Simulation summary

interstitial H at the Σ11 (113)[1-10] symmetric tilt grain boundary in fluorite CoSi2, Γ = 1/0.94 atoms/nm²; r2SCAN (remark: not checked against measurements); ΔE_seg for the preferred segregation site, vs an interstitial site in bulk CoSi2 (<0 = bound) -0.51 eV